DFT results

| Crystal | Symmetry | System | Method | Remark | Energy difference ΔE with respect to the I422 arrangement having 100% dissimilar-atom pairs [meV atom⁻¹] |
|---|---|---|---|---|---|
| CsKTl2Se4 | I422 | I422-ordered, unlike-pair fraction 33% | r2SCAN+rVV10 | doubtful: it includes the strain energy of another functional's geometry | -6.147 |